Simulation summary

Calculations on the (11-20) surface of ZrTaC2 in R-3m (9.6 Å film) with PET-OMAD-S (machine-learned potential) yield a surface energy of 3.6 J m⁻².

Calculations on a neutral lead vacancy (site 2 of 2) in rhombohedral Ca3La3Pb2 in No. 166 (32-atom cell, from the pure elements) with PET-OMat-S (machine-learned potential) yield a formation energy of 2.6 eV.

With PBE+D3(BJ), we obtain for a nanosheet of monoclinic ZrTiSe4 in No. 10 (3 layers) a cleavage energy Ecl of 0.5 J m⁻².

Calculations on trigonal MgCdZnO3(11-20) in No. 156 (9.4 Å film) with DFT (PBE) yield a surface energy of 1.2 J m⁻².

With PET-OMat-S (machine-learned potential), we obtain for the (11-20) surface of YInTeSe in R3m (8.4 Å film) a surface energy of 0.4 J m⁻².

Calculations on the (001) surface of HfMoSi in Pnma (8.1 Å film) with DFT (PBEsol) yield a density of states within about 0.2 eV of the Fermi energy of 0.616 states/eV per atom.

With DFT (PBE), we obtain for a neutral gallium vacancy (site 2 of 2) in tetragonal AlGaP2 in No. 115 (24-atom cell) (remark: doubtful: the moment doesn't fit the electron count, so bands are partly filled on this k-mesh) a net spin magnetic moment per cell of 0.815 μ_B and a maximum site-projected spin moment of 0.092 μ_B.

Calculations on the (100) surface of Ga3PAs2 in Imm2 (5.9 Å film) with HSE06@PBE yield a calculated band gap Eg of 0.8 eV.